First-principles data

## Ta2N (space group P-3m1), free-standing 0.81 nm diameter [2-1-10] nanowire, 12 atoms per repeat, as Ta8N4, 300 K, current along the wire
PBEsol on rescaled r2SCAN geometries results
remark: not checked against measurements
ballistic conductance: 3.13 G₀
ballistic conductance per unit area: 0.469 ×10¹⁵ S/m²
per-area ballistic conductance ratio (G/A)/(G/A)_bulk: 0.678
conductivity ratio σ/σ_bulk assuming equal, constant relaxation times: 0.248
relative contribution of the majority spin channel to the total ballistic conductance: 46 %

## tantalum mononitride (space group Fm-3m), freestanding 0.78-nm-diameter nanowire oriented along the [110] direction, 14-atom Ta7N7 repeat unit, axial transport at 300 K
RPBE on rescaled r2SCAN geometries results
remark: not checked against measurements
ballistic conductance: 3.00 G₀
ballistic conductance per unit area: 0.476 ×10¹⁵ S/m²
per-area ballistic conductance ratio (G/A)/(G/A)_bulk: 0.295
conductivity ratio σ/σ_bulk assuming equal, constant relaxation times: 0.145
relative contribution of the majority spin channel to the total ballistic conductance: 50 %

## purple gold (space group Fm-3m), freestanding 0.47-nm-diameter nanowire oriented along the [110] direction, 4-atom Al3Au repeat unit, axial transport at 300 K
PBEsol on rescaled r2SCAN geometries results
remark: not checked against measurements; partly reconstructed from the ideal cut
ballistic conductance G with a rigid -0.2 eV shift of the Fermi level: 3.51 G₀
ballistic conductance G with a rigid -0.1 eV shift of the Fermi level: 3.21 G₀
ballistic conductance G with a rigid +0.1 eV shift of the Fermi level: 2.95 G₀
ballistic conductance G with a rigid +0.2 eV shift of the Fermi level: 2.33 G₀

## dimolybdenum nitride (space group I41/amd), freestanding 0.48-nm-diameter nanowire oriented along the [110] direction, 9-atom Mo6N3 repeat unit, axial transport at 300 K
PBEsol on rescaled r2SCAN geometries results
remark: not checked against measurements; partly reconstructed from the ideal cut; functionals differ widely on its moments
ballistic conductance: 1.01 G₀
ballistic conductance per unit area: 0.442 ×10¹⁵ S/m²
per-area ballistic conductance ratio (G/A)/(G/A)_bulk: 0.473
conductivity ratio σ/σ_bulk assuming equal, constant relaxation times: 0.333

## tungsten carbide (space group P-6m2), freestanding 0.43-nm-diameter nanowire oriented along the [0001] direction, 4-atom W2C2 repeat unit, axial transport at 300 K
DFT (r2SCAN) results
remark: not checked against measurements; partly reconstructed from the ideal cut; a lower magnetic state may have been missed; magnetic here, unlike the bulk, perhaps spuriously; another spin state competes
ballistic conductance G with a rigid -0.2 eV shift of the Fermi level: 1.70 G₀
ballistic conductance G with a rigid -0.1 eV shift of the Fermi level: 1.27 G₀
ballistic conductance G with a rigid +0.1 eV shift of the Fermi level: 1.66 G₀
ballistic conductance G with a rigid +0.2 eV shift of the Fermi level: 1.05 G₀

## titanium trialuminide (space group I4/mmm), freestanding 1.06-nm-diameter nanowire oriented along the [001] direction, D0₂₂ phase, 48 atoms per 1D cell, Al36Ti12, 300 K, j ∥ wire axis
PBEsol on rescaled r2SCAN geometries results
remark: not checked against measurements; partly reconstructed from the ideal cut; functionals differ widely on its moments
ballistic conductance G with a rigid -0.2 eV shift of the Fermi level: 3.76 G₀
ballistic conductance G with a rigid -0.1 eV shift of the Fermi level: 4.27 G₀
ballistic conductance G with a rigid +0.1 eV shift of the Fermi level: 3.53 G₀
ballistic conductance G with a rigid +0.2 eV shift of the Fermi level: 3.77 G₀

## ScAl (space group Pm-3m), freestanding 0.47-nm-diameter nanowire oriented along the [100] direction, 3-atom Al2Sc repeat unit, axial transport at 300 K
PBEsol on rescaled r2SCAN geometries results
remark: not checked against measurements; the relaxation wasn't fully converged
ballistic conductance: 2.63 G₀
ballistic conductance per unit area: 1.21 ×10¹⁵ S/m²
per-area ballistic conductance ratio (G/A)/(G/A)_bulk: 3.26
conductivity ratio σ/σ_bulk assuming equal, constant relaxation times: 3.36
relative contribution of the majority spin channel to the total ballistic conductance: 62 %

## hafnium disilicide (space group Cmcm), freestanding 1.3-nm-diameter nanowire oriented along the [100] direction, 30-atom Hf10Si20 repeat unit, axial transport at 300 K
RPBE on rescaled r2SCAN geometries results
remark: not checked against measurements; partly reconstructed from the ideal cut
ballistic conductance: 4.09 G₀
ballistic conductance per unit area: 0.234 ×10¹⁵ S/m²
per-area ballistic conductance ratio (G/A)/(G/A)_bulk: 0.617
conductivity ratio σ/σ_bulk assuming equal, constant relaxation times: 0.245

## tantalum metal (space group Im-3m), freestanding 1.97-nm-diameter nanowire oriented along the [111] direction, 48-atom repeat unit, axial transport at 300 K
DFT (r2SCAN) results
remark: not checked against measurements; its moments are unsure; another spin state competes; the k-mesh may miscount a channel
ballistic conductance G with a rigid -0.2 eV shift of the Fermi level: 28.7 G₀
ballistic conductance G with a rigid -0.1 eV shift of the Fermi level: 26.9 G₀
ballistic conductance G with a rigid +0.1 eV shift of the Fermi level: 28.5 G₀
ballistic conductance G with a rigid +0.2 eV shift of the Fermi level: 27.9 G₀

## ditantalum silicide (space group I4/mcm), freestanding 0.98-nm-diameter nanowire oriented along the [001] direction, 24-atom Ta16Si8 repeat unit, axial transport at 300 K
PBEsol + non-self-consistent spin-orbit coupling on rescaled r2SCAN geometries results
remark: not checked against measurements; partly reconstructed from the ideal cut; functionals differ widely on its moments; run without spin, though it may be magnetic
ballistic conductance: 2.94 G₀
ballistic conductance per unit area: 0.302 ×10¹⁵ S/m²
per-area ballistic conductance ratio (G/A)/(G/A)_bulk: 0.930
conductivity ratio σ/σ_bulk assuming equal, constant relaxation times: 0.252

## osmium monosilicide (space group Pm-3m), freestanding 0.87-nm-diameter nanowire oriented along the [111] direction, 24-atom Os12Si12 repeat unit, axial transport at 300 K
PBEsol + non-self-consistent spin-orbit coupling on rescaled r2SCAN geometries results
remark: not checked against measurements
ballistic conductance: 5.91 G₀
ballistic conductance per unit area: 0.766 ×10¹⁵ S/m²
per-area ballistic conductance ratio (G/A)/(G/A)_bulk: 2.23
conductivity ratio σ/σ_bulk assuming equal, constant relaxation times: 0.746

## diplatinum silicide (space group I4/mmm), freestanding 0.77-nm-diameter nanowire oriented along the [100] direction, 12-atom Pt8Si4 repeat unit, axial transport at 300 K
DFT (r2SCAN) results
remark: not checked against measurements
ballistic conductance G with a rigid -0.2 eV shift of the Fermi level: 2.00 G₀
ballistic conductance G with a rigid -0.1 eV shift of the Fermi level: 1.53 G₀
ballistic conductance G with a rigid +0.1 eV shift of the Fermi level: 1.27 G₀
ballistic conductance G with a rigid +0.2 eV shift of the Fermi level: 1.02 G₀

## Ni2Al3 (space group P-3m1), free-standing 1.15 nm diameter [2-1-10] nanowire, 31 atoms per repeat, as Al19Ni12, 300 K, current along the wire
RPBE on rescaled r2SCAN geometries results
remark: not checked against measurements
ballistic conductance G with a rigid -0.2 eV shift of the Fermi level: 7.09 G₀
ballistic conductance G with a rigid -0.1 eV shift of the Fermi level: 6.48 G₀
ballistic conductance G with a rigid +0.1 eV shift of the Fermi level: 6.26 G₀
ballistic conductance G with a rigid +0.2 eV shift of the Fermi level: 6.47 G₀

## Pt2Al3 (space group P-3m1), freestanding 0.58-nm-diameter nanowire oriented along the [2-1-10] direction, 7-atom Al4Pt3 repeat unit, axial transport at 300 K
RPBE on rescaled r2SCAN geometries results
remark: not checked against measurements; functionals differ widely on its moments
ballistic conductance G with a rigid -0.2 eV shift of the Fermi level: 2.95 G₀
ballistic conductance G with a rigid -0.1 eV shift of the Fermi level: 4.40 G₀
ballistic conductance G with a rigid +0.1 eV shift of the Fermi level: 4.84 G₀
ballistic conductance G with a rigid +0.2 eV shift of the Fermi level: 4.05 G₀

## Al3Ir (space group P63/mmc), free-standing 0.92 nm diameter [10-10] nanowire, 32 atoms per repeat, as Al24Ir8, 300 K, current along the wire
PBEsol + non-self-consistent spin-orbit coupling on rescaled r2SCAN geometries results
remark: not checked against measurements; partly reconstructed from the ideal cut
ballistic conductance G with a rigid -0.2 eV shift of the Fermi level: 2.03 G₀
ballistic conductance G with a rigid -0.1 eV shift of the Fermi level: 2.43 G₀
ballistic conductance G with a rigid +0.1 eV shift of the Fermi level: 2.52 G₀
ballistic conductance G with a rigid +0.2 eV shift of the Fermi level: 3.72 G₀

## Pd2Al3 (space group P-3m1), freestanding 0.82-nm-diameter nanowire oriented along the [0001] direction, 17-atom Al10Pd7 repeat unit, axial transport at 300 K
PBEsol on rescaled r2SCAN geometries results
remark: not checked against measurements
ballistic conductance G with a rigid -0.2 eV shift of the Fermi level: 5.02 G₀
ballistic conductance G with a rigid -0.1 eV shift of the Fermi level: 2.76 G₀
ballistic conductance G with a rigid +0.1 eV shift of the Fermi level: 6.23 G₀
ballistic conductance G with a rigid +0.2 eV shift of the Fermi level: 6.39 G₀